cubic SrF2 in Fm-3m, (111) surface, 6.8 Å film by PBEsol+D3(BJ) (remark: doubtful: it includes the strain energy of another functional's geometry) -> specific surface energy 0.6 J/m2 [observed: surface energy = 0.356 J/m² (single crystal, (111) face, cleavage)]